zircon-type TmPO4 was studied in r2SCANh, where its highest Γ-point phonon frequency including LO-TO splitting equals 1214 cm^-1.